Ni (Fm-3m), one iodine atom captured by a single vacancy, FM order, CN(I–Ni) = 12 by RPBE → I Bader charge -0.03 e, Bader atomic volume of iodine 17.9 Å^3, I site moment, m(I) 0.03 Bohr magnetons, defect-induced change in the total magnetic moment -3.4 Bohr magnetons
TiSi2 (Fddd), I trapped at a vacancy of Ti, I next to 4 Ti and 10 Si, one Si atom moved from its own site to a site of Ti by DFT-r2SCAN → I Bader charge -0.59 e, Bader atomic volume of iodine 22.5 Å^3